Simulation summary

According to r²SCAN, Ba4 Cu1 (No. 64) has a formation energy of 0.0 eV/atom.
According to r²SCAN, Li1 O8 Tm1 W2 (No. 13) (without spin polarization) has a formation energy of -2.8 eV/atom.
According to r²SCAN, Sr7ZnAl16Si16O64 (P1) has a formation energy of -3.2 eV/atom.
According to r²SCAN, Pt15GeB16 (Cm) has a formation energy of -0.1 eV/atom.
According to PBEsol, Co4 Ga1 Ti3 (No. 166) has a formation energy of -0.5 eV/atom.
According to r2SCAN+U, Mg2VO3 (P-3m1) has a formation energy of -2.7 eV/atom.
Experiment gives ZrN (Fm-3m) a formation enthalpy of -87 kcal/mol (298 K). According to r²SCAN, rock-salt ZrN (Fm-3m) (no spin) has a formation energy of -1.9 eV/atom.
At the r²SCAN level, Y11FeAl20O48 (F222) shows a formation energy of -3.5 eV/atom.
At the r²SCAN level, Mn3 Pt1 (No. 115) shows a formation energy of -0.5 eV/atom.
According to HSE06, SrSi2O5 (Cmce) has a formation energy of -2.9 eV/atom.
At the r²SCAN level, Mg1 Te4 Zr2 (No. 2) shows a formation energy of -1.0 eV/atom.
According to r2SCAN+rVV10, As1 Bi2 Te1 (No. 166) has a formation energy of 0.0 eV/atom.